First-principles data

amorphous ternary oxide containing indium and zinc in a mole ratio of 2 to 1, Zn atom (neighbours O at 1.90, 2.03 and 2.06 Å; H at 1.70 Å; nearest metal Zn at 2.83 Å; 1.7 Å from the defect) at two interstitial H from a split H2 (charge 0; as one H on metal and a hydroxyl; the metals nearest to either H are Zn at 1.7 Å, In at 2.1 Å, In at 2.6 Å, In at 2.8 Å and In at 2.9 Å) by HSE06 on r2SCAN geometries (remark: such values missed their lab check; a learned potential made the glass) → ⁶⁷Zn quadrupole coupling constant (C_Q) -22.9 MHz, asymmetry parameter of the nuclear quadrupole interaction 0.33
amorphous ternary oxide containing indium and zinc in a mole ratio of 1 to 2, Zn atom (bonded to 4 O at 1.90 to 2.00 Å), non-defective cell, melt-quench realization 6 by LAK on r2SCAN geometries (remark: such values missed their lab check; a learned potential made the glass) → ⁶⁷Zn quadrupole coupling constant (C_Q) 25.2 MHz
amorphous Ga-Zn oxide (Ga:Zn = 1:5), Zn atom (bonded to 4 O at 1.96 to 2.04 Å) (the lower in coupling of 2 such), defect-free, quenched sample 5 by r2SCAN with semicore states (remark: such values missed their lab check; a learned potential made the glass) → ⁶⁷Zn quadrupole coupling constant (C_Q) 26.7 MHz
amorphous oxide with a metal composition of In:Ga:Zn = 2:1:3, Zn atom (bonded to 4 O; 3.07 Å from the defect) at an O vacancy holding one H (charge +1; as H on metal; the missing O was bonded to 1 In, 1 Ga and 1 Zn; nearest metals Zn at 1.9 Å, In at 2.2 Å, In at 3.0 Å, Zn at 3.1 Å and Zn at 3.1 Å) by HSE06 on r2SCAN geometries (remark: such values missed their lab check; a learned potential made the glass; includes a lasting rearrangement of the glass; the sign means little, as η is near 1) → ⁶⁷Zn quadrupole coupling constant (C_Q) -20.0 MHz
amorphous ternary oxide containing gallium and zinc in a mole ratio of 1 to 2, Zn atom (bonded to 4 O; 2.46 Å from the defect) at interstitial H (charge +1; as a hydroxyl; nearest metals Zn at 2.4 Å, Zn at 2.5 Å, Ga at 2.6 Å, Zn at 2.7 Å and Ga at 3.4 Å) by HSE06 on r2SCAN geometries (remark: such values missed their lab check; a learned potential made the glass; includes a lasting rearrangement of the glass) → ⁶⁷Zn quadrupole coupling constant (C_Q) 30.3 MHz